First-principles data

GeSe6SiSn [#5] | PBEsol | mixing energy relative to SnGe2Se6 and SnSi2Se6 in the C2/c structure: -1.062 meV/atom